compound; case; functional; remark; result
Ru(0001), with a quarter layer of O in hcp hollows (2×2); "reaction Ru(tmm)(CO)3 → Ru(tmm)(CO)2* + CO* (Ru(tmm)(CO)3 = tricarbonyl(trimethylenemethane)ruthenium) at a full inhibitor layer of (dimethylamino)trimethylsilane (bound by SiMe3(NMe2) → SiC3H9* + C2H6N*; 1.1 per nm²), less one molecule per cell,, 1.76 nm² cell"; r2SCAN+rVV10; -; Bader charge of the reacting C atom at the transition state 0.80 e
bare Cu(111) surface; "reaction CoCp(CO)2 → C7H4CoO2* + H* (by C-H scission; CoCp(CO)2 = dicarbonyl(cyclopentadienyl)cobalt), 0.88 nm² surface unit cell"; r2SCAN+rVV10; -; "Bader charge of the reacting C atom at the transition state -0.30 e; Bader charge of the reacting H atom at the transition state -0.06 e"
bare TiN(100); "reaction [C4H6O2]H* + RuO4 → [C4H6O2]ORuO2(OH)* at a full inhibitor layer of butanoic acid (bound by nPrCOOH → C4H7O2* + ½ H2; 5.6 per nm²), 1.78 nm² cell"; r2SCAN+rVV10; an unconfirmed saddle; "Bader charge of the reacting C atom at the transition state 0.00 e; Bader charge of the reacting H atom at the transition state 0.55 e"
bare W(110) surface; "reaction HfCp(OMe)3 → C8H13HfO3* + H* (by C-H scission; HfCp(OMe)3 = (cyclopentadienyl)trimethoxohafnium) at a full inhibitor layer of aniline (bound by aniline → C6H6N* + ½ H2; 2.7 per nm²), 1.48 nm² surface unit cell"; r2SCAN+rVV10; -; "Bader charge of the reacting C atom at the transition state 0.39 e; Bader charge of the reacting H atom at the transition state -0.18 e"